Simulation summary

Q: What does HISS give for ScLu2Mg3N3O3 (space group No. 12)?
A: The longitudinal sound velocity vl (polycrystalline) is 7.429 km s⁻¹, the transverse elastic wave velocity in the polycrystal is 4.587 km s⁻¹ and the θD from the mean sound velocity is 669.9 K.

Task: estimate the r2SCAN result for neutral interstitial W (W_i) in IrWNbO9 (space group No. 143) (36-atom supercell, elemental reference states) (remark: doubtful).
Answer: formation energy -7.75 eV

Task: estimate the r2SCAN+D4 result for a neutral As vacancy in Na2ThAs2 (space group P-3m1) (45-atom cell, from the pure elements).
Answer: formation energy 4.20 eV

Q: What does HSE06 give for a Sr-on-La substitution (SrLa) in In8AuLa2 (space group No. 123) (1 in every 8 substituted)?
A: The substitution energy is 1.01 eV.

Task: estimate the PBEsol result for the (001) surface plane of ScGe3 (space group No. 63) (7.6 Å thick film).
Answer: γ_surf 1.15 J/m²

Q: What does r2SCAN give for a Li-on-Ga substitution (LiGa) in GaRh2Mn (space group No. 123) (1 in every 8 substituted)?
A: The unit-cell edge length a is 4.240 Å, the cell length c is 3.029 Å, the average of the 8 shortest interatomic distances from the doping site is 2.637 Å and the ΔV/V (per-atom volumes) is -0.544 %.

Q: What does HSE06 give for the (10-10) surface of ScTiNi (space group P-62m) (3.6 Å film)?
A: The density of states within about 0.2 eV of the Fermi energy is 0.533 states/eV per atom, the spin polarization ratio near the Fermi energy is -8.57 % and the maximum local spin moment is 1.187 Bohr magnetons.

Q: What does HSEsol give for a neutral Sn antisite on the Ag site (SnAg) (site 1 of 7) in Sn3Ag12Au (space group No. 38) (32-atom supercell)?
A: The density of states within about 0.4 eV of the Fermi energy is 0.234 states/eV per atom.

Q: What does rVV10 give for a Ga-on-Sn substitution (GaSn) in Pt2SnTiSe8 (space group No. 156) (1 in every 4 substituted)?
A: The density of states within about 0.4 eV of the Fermi energy is 0.333 states/eV per atom.

Q: What does HSE12s give for the (101) surface of Ti4VGe3 (space group I4/mcm) (8.8 Å film)?
A: The work function φ is 3.81 eV.

Q: What does PBEsol+DMFT give for the (10-10) surface plane of Mo2Nb (space group No. 164) (11.6 Å thick film)?
A: The long-time d-shell moment in the paramagnet (maximum over sites) is 0.155 Bohr magnetons, the maximum instantaneous local moment of a d shell is 1.822 Bohr magnetons and the mass enhancement m*/m is 1.115.

Task: estimate the PET-OMat-S (machine-learned potential) result for a Zn-on-Li substitution (ZnLi) in HgLiCsTe2 (space group No. 119) (1 in every 5 substituted).
Answer: substitution energy 1.50 eV

Task: estimate the HSE06 result for a neutral B interstitial (B_i) in MoNb2Ta5C8 (space group No. 12) (32-atom supercell).
Answer: density of states within about 0.4 eV of the Fermi energy 0.238 states/eV per atom

Task: estimate the LDA result for a sheet of LaH2I (space group R-3m) (1 layer).
Answer: calculated Eg 1.98 eV

Task: estimate the r2SCAN result for the (100) surface plane of Au3Yb (space group No. 59) (9.9 Å thick film).
Answer: work function φ 3.98 eV

Q: What does r2SCAN give for HgPb3Sn2Se6 (space group No. 12) (remark: doubtful: the cell and its end members may not have kept one structure)?
A: The mixing enthalpy with respect to C2/m Sn5HgSe6 and C2/m Pb5HgSe6 is 3.062 meV atom⁻¹.

Q: What does vdW-DF give for a S-on-O substitution (SO) (next to 2 Ni) in Ni2Y2O7 (space group No. 227) (1 in every 28 substituted) (remark: doubtful: the moment doesn't fit the electron count, so bands are partly filled on this k-mesh)?
A: The net magnetic moment of the simulation cell (spin only) is 3.875 Bohr magnetons and the maximum local spin moment is 0.734 Bohr magnetons.

Q: What does HSE06 give for neutral interstitial I (I_i) in SnTl2HgI4 (space group No. 12) (24-atom supercell) (remark: doubtful)?
A: The calculated widest gap in the density of states around EF is 1.128 eV.

Task: estimate the PBEsol result for a neutral Sc vacancy in Mg2Sc2Ag3Zn (space group P-4m2) (32-atom cell, from the pure elements).
Answer: formation energy 2.23 eV

Task: estimate the PBEsol result for the (100) surface plane of CuPt2Co (space group No. 139) (3.8 Å thick film).
Answer: density of states within about 0.2 eV of the Fermi energy 1.131 states/eV per atom, spin polarization ratio near the Fermi energy -61.81 % and maximum local spin moment 1.954 Bohr magnetons

Task: estimate the PBEsol result for the (010) surface plane of Au4TiMg (space group No. 65) (8.6 Å thick film).
Answer: γ_surf 1.76 J/m²

Task: estimate the HSE12 result for a Si-on-Ga substitution (SiGa) in GaHf3N2 (space group No. 194) (Si doping level: 25%).
Answer: density of states within about 0.4 eV of the Fermi energy 0.229 states/eV per atom

Task: estimate the HSE06 result for the (11-20) surface plane of ZrScP2 (space group No. 166) (9.2 Å thick film).
Answer: density of states within about 0.2 eV of the Fermi energy 0.243 states/eV per atom

Q: What does PET-OMat-S (machine-learned potential) give for TaPt8 (space group I4/mmm)?
A: The Hill shear modulus is 80.92 GPa, the aggregate Young's modulus Y (VRH) is 218.8 GPa, the C11 is 369.8 GPa, the C12 is 153.4 GPa, the C13 is 212.9 GPa and the C33 is 317.1 GPa.